With PBEsol, we obtain for the (010) surface of IrPdSi2 (P21/m) (10.5 Å film) a specific surface energy of 2.07 J/m².
Calculations on the (111) surface of La$_2$NiGa$_6$ (Fm-3m) (15.3-Å-thick slab) with SevenNet-0 (machine-learned potential) yield a specific surface energy of 0.86 J/m².
With PBEsol, we obtain for the (101) surface of TaCo$_4$Al$_5$ (P4/mmm) (5.6-Å-thick slab) a specific surface energy of 2.85 J/m².
With HSE06, we obtain for Zr3TiN4 (P-1) an average DOS within approximately ±0.4 eV of the Fermi level of 0.323 states/eV per atom.
With PBEsol, we obtain for $\mathrm{Ga_{Cu}}$ (site 2 of 3) in η2-AlCu (C2/m) (dopant: Ga, 6.67%) an average DOS within approximately ±0.4 eV of the Fermi level of 0.229 states/eV per atom.
Calculations on the (010) surface of Pb3SnSSe3 (Cm) (6.4 Å film) with PET-OMat-S (machine-learned potential) yield a specific surface energy of 0.39 J/m².
With HSE06, we obtain for $\mathrm{Sn_{As}}$ (site 2 of 2) in Ca$_8$As$_5$S (I-4) (substituted fraction x = 1/10) a substitution energy E$_{sub}$ of 1.32 eV.
With rVV10, we obtain for $\mathrm{V_{Te}}^{×}$ (6-fold site) in ordered BiSbSe$_{1.5}$Te$_{1.5}$ (C2/m) (30-atom cell, μ$_i$ = μ$_i$(pure element)) an E$_{form}$ of 1.85 eV.
With SOGGA, we obtain for $\mathrm{Y_{Sc}}$ in CaMgScIn (F-43m) (substituted fraction x = 1/8) (remark: doubtful: it includes the strain energy of another functional's geometry) a substitution energy E$_{sub}$ of -0.19 eV.
With PBEsol, we obtain for Cu substituting for Ni (next to 4 Fe, 4 Ni and 4 Pt) in MnFe2Pt2Ni5 (P4/mmm) (20% Cu) an average DOS within approximately ±0.4 eV of the Fermi level of 1.156 states/eV per atom, a spin polarization around the Fermi energy of -21.83 %, a total spin moment m$_s$ of the cell of 11.22 μ_B and a max. atomic spin moment m$_s$ of 3.139 μ_B.
With HSE06, we obtain for the (010) surface of V$_2$Ti$_2$O$_7$ (C2/m) (12.8-Å-thick slab) a max. atomic spin moment m$_s$ of 1.676 μ_B.
With rVV10, we obtain for $\mathrm{P_{Se}}$ (next to 3 Pt) in Sn$_3$PtS$_6$Se$_2$ (P3m1) (substituted fraction x = 1/6) (remark: doubtful) a total spin moment m$_s$ of the cell of 0.413 μ_B and a max. atomic spin moment m$_s$ of 0.109 μ_B.
With WC, we obtain for Ti3AlO (Cmcm) an average DOS within approximately ±0.2 eV of the Fermi level of 0.599 states/eV per atom.
With DD-PBE0, we obtain for Rb$_2$Zn$_3$O$_4$ (C2/c) a calculated widest gap in the density of states around E$_F$ of 4.122 eV and a calculated E$_{gap}$ (HOMO-LUMO) of 4.122 eV.
With r²SCAN, we obtain for the (11-20) surface of Cr$_2$HfVN$_4$ (R3m) (7.6-Å-thick slab) (remark: doubtful) a magnetization M of 0.80 μ_B/atom.
Calculations on the (001) surface of ScPtAl (Pnma) (7.5-Å-thick slab) with r²SCAN+SOC yield a workfunction of 3.64 eV.
With PET-OMat-S (machine-learned potential), we obtain for Cu$_2$CoGeO$_5$ (C2/m) a θ$_D$^el of 383.4 K.
Calculations on the (010) surface of GaNbO4 (Pnc2) (9.3 Å film) with optPBE-vdW yield a CBM depth below vacuum of 5.57 eV.
Calculations on HfTi3Pt6 (Amm2) with LDA yield an average DOS within approximately ±0.4 eV of the Fermi level of 0.684 states/eV per atom.
Calculations on the (100) surface of In$_2$GaTe$_3$ (I4/mmm) (8.6-Å-thick slab) with SCAN+rVV10 yield a workfunction of 4.76 eV.
With PBE0-1/3, we obtain for $\mathrm{Si_{N}}$ in Hf$_2$N$_2$Se (P6$_3$/mmc) (substituted fraction x = 1/16) (remark: doubtful) a calculated widest gap in the density of states around E$_F$ of 1.619 eV and a calculated E$_{gap}$ (HOMO-LUMO) of 1.619 eV.
With PBEsol, we obtain for Cu$_2$ZrTe$_3$ (C2/m) a formation energy from the elements of -0.50 eV per atom.
With HSE06, we obtain for $\mathrm{Cd_{Ga}}$ (site 1 of 3) in In$_3$Ga$_3$As$_2$Sb$_4$ (Pmm2) (substituted fraction x = 1/6) a calculated E$_{gap}$ (HOMO-LUMO) of 0.000 eV.
Calculations on $\mathrm{V_{Fe}}^{×}$ (next to 6 Fe and 2 Ti) in TiFe$_7$ (Im-3m) (32-atom cell, Ti-rich growth conditions) with r²SCAN (remark: doubtful) yield an E$_{form}$ of 1.64 eV.